First-principles data

| Formula | Space group | Case | Theory | Remark | Formation enthalpy [eV] |
|---|---|---|---|---|---|
| francium platinum hydride Fr2PtH4 | I4/mmm, #139 | neutral Fr-site vacancy, 28-site supercell, all Δμ = 0 relative to the elemental phases | SCAN+rVV10 | doubtful: it includes the strain energy of another functional's geometry | 3.96 |
| YbBi2O4I | P4/mmm | neutral I-on-Bi antisite, 32-atom cell, from the pure elements | TM | doubtful: it includes the strain energy of another functional's geometry | 0.23 |